Calculated properties

* full-Heusler SnPd2Ti: PBEsol (remark: doubtful: the cell is unstable against strain in DFT) stiffness matrix element C11 151.7 GPa, stiffness matrix element C12 176.0 GPa, stiffness matrix element C44 74.13 GPa
* Ca2ScNbO6 in R-3: PBEsol (remark: doubtful: the cell is unstable against strain in DFT) stiffness matrix element C11 305.8 GPa, stiffness matrix element C12 128.9 GPa, stiffness matrix element C13 86.57 GPa, stiffness matrix element C33 230.0 GPa, stiffness matrix element C44 -14.80 GPa
* HgPb4S5 in R-3m, No. 166: PET-MAD-S 1.6 (machine-learned potential) (remark: doubtful: the cell is unstable against strain in DFT) stiffness matrix element C11 6.74 GPa, stiffness matrix element C12 125.4 GPa, stiffness matrix element C13 46.75 GPa, stiffness matrix element C33 83.51 GPa, stiffness matrix element C44 -76.58 GPa
* GaBr2I in P63/mmc: MACE-MPA-0 (machine-learned potential) (remark: doubtful: it relaxed to a cell whose proportions differ from the given one's by over 8%) stiffness matrix element C11 14.79 GPa, stiffness matrix element C12 10.22 GPa, stiffness matrix element C13 13.58 GPa, stiffness matrix element C33 29.28 GPa, stiffness matrix element C44 -0.13 GPa
* LaAuO in P4/nmm: SevenNet-0 (machine-learned potential) stiffness matrix element C11 106.2 GPa, stiffness matrix element C12 40.12 GPa, stiffness matrix element C13 61.39 GPa, stiffness matrix element C33 103.3 GPa, stiffness matrix element C44 -7.02 GPa
* ZnCdO2 in P-4m2, No. 115, at the lattice parameters of MgZnO2: PBEsol stiffness matrix element C11 244.2 GPa, stiffness matrix element C12 247.1 GPa, stiffness matrix element C13 247.8 GPa, stiffness matrix element C33 213.9 GPa
* Ni2VSi2 in I4/mmm, No. 139: MACE-MPA-0 (machine-learned potential) stiffness matrix element C11 100.6 GPa, stiffness matrix element C12 146.8 GPa, stiffness matrix element C13 106.1 GPa, stiffness matrix element C33 269.5 GPa, stiffness matrix element C44 55.55 GPa
* Au3Ta2 in P4/nmm, No. 129: PBEsol (remark: doubtful: the cell is unstable against strain in DFT) stiffness matrix element C11 205.5 GPa, stiffness matrix element C12 249.7 GPa, stiffness matrix element C13 173.4 GPa, stiffness matrix element C33 313.9 GPa, stiffness matrix element C44 100.3 GPa